DFT results

## CsF$_{2}$ (space group #139), under +5.4% shear between [110] and [001]
HISS results
remark: doubtful: the cell may not be fully relaxed; without LO-TO splitting
highest-frequency Γ mode without LO–TO splitting: 299 cm-1